Simulation summary

CsIn3 in F222, Pb substituting for In (6-fold site), 1 in 18
functional: PET-OMAD-S (machine-learned potential)
substitutional energy: 0.19 eV

gamma-Y₂Si₂O₇, titanium incorporated on the yttrium sublattice, 1 out of 8
functional: r2SCAN meta-GGA
M_tot per cell: 1 μ_B
largest atomic spin magnetic moment: 0.792 μ_B

Ti₄IrRh in P4/mmm, neutral titanium vacancy (next to 1 Ir, 4 Rh and 9 Ti), calculated in a cell of 24 atoms
functional: DFT (PBEsol)
density of states within about 0.4 eV of the Fermi energy: 0.837 states/eV per atom

RuRh₂Pt₆ in C2/m, neutral platinum vacancy (next to 6 Pt, 5 Rh and 1 Ru), calculated in a cell of 36 atoms
functional: DFT-LDA
density of states within about 0.4 eV of the Fermi energy: 1.457 states/eV per atom

Cs₂UI₅Br in I4mm
functional: HSE06 hybrid DFT
theoretical VBM–CBM gap: 2.65 eV

CsAuZnSe2 in C2/m, neutral Zn vacancy, 30-atom cell
functional: r2SCAN meta-GGA
mean outward relaxation of the nearest neighbours around the defect: 0.086 Å
maximum change in position of a host atom: 0.147 Å

hexagonal WC, selenium incorporated on the carbon sublattice, 1 out of 18
functional: DFT (PBEsol)
substitutional energy: 3.24 eV

Ti2ZnAl3 in Cmmm, (100) surface, 5.8 Å film
functional: HSE06 hybrid DFT
theoretical VBM–CBM gap: 0.00 eV

Cu₂MoSe₄ in P4̄2m, atomically thin sheet, 1 layer thick
functional: r2SCAN+rVV10
average nearest-neighbour interatomic distance: 2.374 Å
height difference Δz between the highest and lowest atoms: 2.808 Å
lattice constant a: 5.512 Å

RbK₂IrH₆ in Fm3̄m, neutral rubidium-on-potassium antisite, 30-atom host supercell, chemical potentials taken from the elemental phases
functional: HSE06 hybrid DFT
defect formation energy: 0.05 eV

Li₂TlMnBr₆ in P1̄, (100) facet, 15.6 Å thin film
functional: HSE06 hybrid DFT
remark: doubtful: the cells may differ in a second way, such as a distortion that only some of them made, so their differences needn't come from the stated change
theoretical VBM–CBM gap: 1.00 eV

Ca3Ag2Zn in C2/m
functional: HSE06 hybrid DFT
density of states within about 0.4 eV of the Fermi energy: 0.635 states/eV per atom

ordered Sb₂S₁.₅Se₀.₅Te in Cm, silicon incorporated on the antimony sublattice (next to 6 Te), 1 out of 12
functional: optB86b-vdW
remark: doubtful: it includes the strain energy of another functional's geometry
substitutional energy: 0.58 eV

TaMn₄Ru in F4̄3m, silver incorporated on the ruthenium sublattice, 1 out of 4
functional: DFT-LDA
remark: doubtful: the average over energy may be far from the value at the Fermi level itself, and can even change the other way
density of states within about 0.4 eV of the Fermi energy: 1.290 states/eV per atom

Sr₅Nb₃VO₁₅ in P3m1
functional: DFT (PBEsol)
remark: doubtful
conduction-band effective mass: 2.61 m_0

VO in P4/nmm, (100) facet, 12.6 Å thin film
functional: r2SCAN meta-GGA
surface energy σ: 0.63 J m-2